We ran rev-vdW-DF2 on the reaction Rh(acac)(cod)* → Rh(cyclo[CCH2CH2CHCHCH2CH2CH])(acac)* + H* on Rh(211) precovered with 11.2 B per nm² (1.78 nm² cell, acac: acetylacetonate, cod: 1,5-cyclooctadiene) and found that its carbon-hydrogen distance in the activated complex (bond being broken) is 1.59 angstrom, its TS imaginary mode frequency with a frozen slab (absolute value) is 435 cm^-1, its transition-state net Bader charge of the adsorbate is -0.34 e and its ΔE_ZPE‡ for the forward reaction is -0.18 eV.

We ran rev-vdW-DF2 on HCOOH* dissociation to COOH* + H* on I/Mo(110) with 5.3 I atoms/nm² (periodic surface cell of 1.12 square nanometres) (remark: the barrier may be too high, as the path starts above the reactants' lowest state; the layer rearranges into a higher form than its reference, and a lower one may exist) and found that its carbon-hydrogen distance in the activated complex (bond being broken) is 1.42 angstrom, its TS imaginary mode frequency with a frozen slab (absolute value) is 435 cm^-1, its transition-state net Bader charge of the adsorbate is -0.92 e and its ΔE_ZPE‡ for the forward reaction is -0.13 eV.